Q: What does SevenNet-l3i5 (machine-learned potential) give for Rh-site Ag (AgRh) (12-fold site) in Rh3YP (I4mm) (sublattice concentration 1/15)?
A: The substitutional energy is 1.01 eV.